Calculated properties

1. Ni3Pt3TiHf (Fmmm): GGA-PBEsol (remark: doubtful: the average over energy may be far from the value at the Fermi level itself, and can even change the other way) density of states within about 0.4 eV of the Fermi energy 0.511 states/eV per atom
2. ZnRhRuTi (P4mm): PET-MAD-S 1.6 (machine-learned potential) elastic stiffness coefficient c44 75.76 GPa, Poisson's ratio νH in the Hill approximation 0.307, longitudinal sound velocity vl (polycrystalline) 5.625 km s⁻¹, isotropic aggregate VS 2.967 km s⁻¹, Debye temperature derived from elastic moduli 410.2 K
3. AgLa2P2O (C2/m), (110) surface plane, film thickness 4.0 Å: HSE IP 3.09 eV
4. ScSe2 (P-1): HSE06+D3 calculated band gap 1.77 eV
5. NbCuSe3 (R-3): r²SCAN a-axis length 6.383 Å, lattice constant c 17.67 Å, crystal density 6.287 g cm⁻³, average nearest-neighbor distance ⟨dNN⟩ 2.511 Å, average distance d_avg from Cu to the 6 nearest atoms 2.586 Å
6. TaNbSi3C5 (P3m1): r2SCAN+rVV10 density of states within about 0.4 eV of the Fermi energy 0.307 states/eV per atom
7. Co6TiSi6 (P6/mmm), (10-11) surface plane, film thickness 3.6 Å: PBEsol+DMFT largest paramagnetic-state d-shell local moment at long times 0.549 μB, largest equal-time local magnetic moment of any d shell 1.637 μB, ratio of the quasiparticle effective mass to the band mass 1.673
8. Cu3AgNi (Cm): PBEsol+DMFT largest paramagnetic-state d-shell local moment at long times 0.318 μB, largest equal-time local magnetic moment of any d shell 1.008 μB, ratio of the quasiparticle effective mass to the band mass 1.768
9. Nb2N3 (Pnma): r²SCAN density of states within about 0.4 eV of the Fermi energy 0.267 states/eV per atom
10. ilmenite-type zinc metasilicate (R-3): TM calculated lowest direct bandgap 4.248 eV
11. CoPS (cobalt phosphosulphide) (P21/c), (010) surface plane, film thickness 8.0 Å: r²SCAN average nearest-neighbor distance ⟨dNN⟩ 2.139 Å, geometric slab thickness excluding atomic radii 6.839 Å, shortest interatomic distance 2.117 Å
12. TiNbCSn (P-3m1), neutral niobium-on-titanium antisite, 32-atom cell, chemical potentials of the pure elements: HSE (remark: doubtful: it includes the strain energy of another functional's geometry) formation energy 0.56 eV
13. NiRb2Sb2, (100)-oriented slab, thickness: approx. 7 Å, indexing: ordered cell, substitution: As for outermost Sb: LDA calculated band gap 0.62 eV
14. CuAg4 (Cmcm), (100) surface plane, film thickness 5.9 Å: HSE (remark: doubtful: it includes the strain energy of another functional's geometry) surface energy 0.91 J m-2
15. Pd3Au8 (C2/m), Ag substituting for Au (site 3 of 4), 1 in 24: GGA-PBEsol density of states within about 0.4 eV of the Fermi energy 0.327 states/eV per atom
16. Al6GaPAs6 (R3m), neutral missing arsenic atom (site 2 of 6), 42-atom cell, chemical potentials of the pure elements: GGA-PBEsol formation energy 3.83 eV